First-principles data

| Compound | System | Functional | Remark | Result |
|---|---|---|---|---|
| splitting of Al(C2H5)2Br* into Al(C2H5)Br* and C2H5* on Al-terminated γ-TiAl(110) | - | rev-vdW-DF2 | this method missed its lab check; no saddle, as the path falls straight to the products; the top lies below the separated reactants or products | peak energy of the proposed reaction pathway with respect to the adsorbed reactant -0.01 eV; highest energy on the proposed pathway, relative to the vapour-phase reactant -1.53 eV |
| neutral Fe atom interacting with a neutral Rb atom in vacuum | pair energy minus the sum of the isolated-atom energies, lowest state found | scalar-relativistic PBE0 | not checked against measurements | interaction energy at a separation of 0.25 Å 9889.8 eV; interaction energy at a separation of 0.3 Å 6551.2 eV; interaction energy at a separation of 0.35 Å 4364.5 eV; interaction energy at a separation of 0.4 Å 2994.2 eV; interaction energy at a separation of 0.45 Å 2138.6 eV; interaction energy at a separation of 0.5 Å 1571.8 eV |
| gas-phase reaction SiMe3(OMe) + HF → SiMe2F(OMe) + CH4 | - | r²SCAN-D4//PBE0-D3(BJ) | not checked against measurements; the barrier from the reactants' complex may be much higher | one-step enthalpic barrier at 298 K, measured from the isolated reactants 108.4 kJ/mol |
| a 4-atom Ir cluster on bare AlN(10-10) | lowest flat-lying form | r²SCAN+rVV10 | the flat form isn't level | d_min(Ir-Ir) in the cluster 2.38 Å; shortest bond length to surface N 1.99 Å; net Bader charge of the cluster -1.10 e; sum of the Hirshfeld spin moments of the cluster atoms 3.7 Bohr magnetons; energy to detach the cluster from the support with its shape held frozen (positive if bound) 9.96 eV |